First-principles data

OH-covered monoclinic HfO$_2$($\bar{1}$11) (2.3 terminal OH nm⁻², 2.3 bridging OH nm⁻²), band of the bend of OH bonded to two Hf (the lower in wavenumber of 2 such; one mode per cell) at the reacting site before the step O-H* + Ru(EtCp)(dmpd) → O-Ru(EtCp)* + Hdmpd (dmpd = 2,4-dimethylpentadienyl), 1.3 nm² cell | r2SCAN+rVV10 (remark: not checked against measurements) | per-cell infrared absorption intensity for light polarized normal to the surface: 34 km/mol
bare InAs(110), band of the symmetric Si-C stretch of CH3 bonded to Si (one mode per cell) at the reacting site after the step SiMe3(NMe2) → SiMe3* + NMe2*, 1.6 nm² cell | PBEsol (remark: the product may have lower forms) | harmonic wavenumber: 611 cm-1
HCOOH(ads) → COOH(ads) + H(ads) on Ru(10$\bar{1}$5) at a PhEt precoverage of 1.8 nm⁻², 1.69 nm² cell, PhEt: ethylbenzene | rev-vdW-DF2 (remark: this method missed its lab check on clean surfaces' barriers; an adsorbed state may be short-lived; the saddle is mainly another motion than the bond's breaking) | transition-state energy relative to the adsorbed reactant: 0.13 eV
the reaction Rh(C2H4)2(acac)* + O* → Rh(C2H4)2* + CH3C(O)2CHC(CH3)O* on Rh(100), acac: acetylacetonate | r2SCAN+rVV10//rev-vdW-DF2 (remark: the same calculation in rev-vdW-DF2 missed its lab check; only an estimate, as no saddle converged) | reaction barrier referenced to the separately adsorbed reactants: 2.01 eV
reaction MoO2(acac)2* → MoO2(acac)* + acac* on Mo(110) precovered with 1.1 acac per nm², 1.75 nm² cell, acac: acetylacetonate | r2SCAN+rVV10//rev-vdW-DF2 (remark: the same calculation in rev-vdW-DF2 missed its lab check on clean surfaces' barriers; the program warned about an electronic state; the barrier may be far too high, as the path may not begin at the reactant's lowest pose; the search may have missed a lower arrangement of the layer) | transition-state energy relative to the adsorbed reactant: 0.58 eV
Cu4 cluster adsorbed on Si(111) with 1 ML H (H to top Si atom ratio of 1:1) | r2SCAN+rVV10 (remark: this method missed its lab check; reactions weren't searched for, so a lower one may exist) | energy of the configuration with broken surface bonds relative to the lowest-energy intact one: -1.37 eV
wurtzite Al$_{0.75}$Sc$_{0.25}$N doped with Si (6.25% of cation sites), charge-compensated by cation vacancies (2.08% of cation sites), (0001) film at 0% biaxial strain, one quasi-random Al32Sc12Si3N48 cell, uniform polarization reversal through the layered hexagonal structure | r²SCAN (remark: the same calculation in r2SCAN+rVV10 missed its lab check; real films switch at far lower fields) | intrinsic coercive field for forward switching, from the steepest slope of the energy path: 27.1 MV/cm | ideal coercive field from the steepest point of the switching energy profile, backward: 28.6 MV/cm
gallium zinc oxide (amorphous, 1 Ga per 2 Zn), Zn atom (bonded to 4 O; 3.96 Å from the defect) at an O vacancy (charge +2; the missing O was bonded to 1 Ga and 3 Zn; nearest metals Ga at 2.1 Å, Zn at 2.3 Å, Zn at 2.4 Å, Zn at 2.5 Å and Zn at 3.2 Å) | LAK on r2SCAN geometries (remark: such values missed their lab check; a learned potential made the glass) | C_Q(⁶⁷Zn): -12.8 MHz
exchange reaction SiHCl(CH$_3$)$_2$(g) + Al(CH$_3$)$_3$(g) → SiH(CH$_3$)$_3$(g) + Al(CH$_3$)$_2$Cl(g) | PBE0-D3(BJ)//ωB97X-D3(BJ) (remark: not checked against measurements) | ΔH$_r$(T = 298 K): -66.3 kJ mol⁻¹
amorphous Ga-Zn oxide (Ga:Zn = 1:5), Ga atom (bonded to 4 O at 1.82 to 1.89 Å) (the lower in coupling of 2 such), defect-free, quenched sample 7 | HSE06 on r2SCAN geometries (remark: such values missed their lab check; a learned potential made the glass) | NQCC C_Q for Ga-71: 12.2 MHz
amorphous Si$_{28}$B$_{24}$N$_{54}$C$_8$H$_{10}$ cell representing SiBCN with 8 at.% H, reaction B-N + CH3OH → B-OCH3 + H-N of one molecule with one B-N bond, at one 1.46 Å bond picked for a low transition state, with the attacked B bonded to 2 N and 1 C, and the leaving N to 1 B and 2 Si at angles of 109° and 114° to the bond | PBE0-D3(BJ) on r2SCAN+rVV10 geometries (remark: barely checked against measurements; the glass is a bond-switching model; this glass's gap and easiest reactions may be those of defects; probably about 0.2 eV too low, to judge by coupled cluster on molecules; the attacked bond doesn't fully break) | relative TS energy ΔE$_{TS}$ (w.r.t. the gas-phase reactant and guest-free glass): -0.04 eV | reaction barrier measured from the molecule's most stable state beside the bond: 0.71 eV
oxygen vacancy (V_O) in amorphous indium zinc oxide with In:Zn = 1:2, 156-atom sample no. 5, Fermi level at the conduction band minimum, against ½O2 | HSE06 (remark: a learned potential made the glass; not checked against measurements) | lowest defect formation energy over all sites, charge state +2: 1.51 eV
α-gallium(III) nitride, defect pair of an interstitial fluorine atom and beryllium at the gallium position, charge 0, C1 symmetry, local vibrational mode: the 3rd highest of 5, in a phonon gap | PBEsol at r2SCAN's lattice (remark: its lab check passed, but had no case like this) | harmonic wavenumber: 457 cm-1
amorphous InGaZnO_x (In/Ga/Zn molar ratio 3/1/1), O atom (bonded to 3 In and 1 Zn; 2.93 Å from the defect) at an O vacancy holding two H (charge 0; as two H on metals; the missing O was bonded to 2 In and 1 Ga; nearest metals In at 1.8 Å, Ga at 2.0 Å, In at 2.9 Å, Zn at 3.1 Å and In at 3.3 Å) | r²SCAN (remark: not checked against measurements; a learned potential made the glass; includes a lasting rearrangement of the glass; with the core hole its sign may differ) | initial-state ΔBE(O 1s) vs. the O mean in the defect-free film: -0.04 eV | initial-state O 1s core-level shift (CLS) from the same atom's binding energy in the pristine structure: 0.02 eV
ordered Ga$_{0.75}$Al$_{0.25}$P (P$\bar{4}$3m, cubic), indium at the aluminum position, an ordered alloy | DD-RSH-CAM | shortest In–P bond length, q = 0: 2.51 Å | off-center distance of the In dopant, charge state 0: 0.00 Å
amorphous InGaZnO_x (In/Ga/Zn molar ratio 3/1/2), Zn atom (bonded to 4 O; 2.37 Å from the defect) at interstitial H (charge -1; as a hydroxyl; nearest metals Zn at 2.4 Å, Zn at 2.5 Å, Ga at 2.9 Å, Ga at 3.2 Å and In at 3.3 Å) | HSE06 on r2SCAN geometries (remark: such values missed their lab check; a learned potential made the glass; it may ionize in a larger cell; metals trap two of the electrons, and in HSE06 such forms are almost never as stable as charge +1; includes a lasting rearrangement of the glass) | C_Q(⁶⁷Zn): 37.5 MHz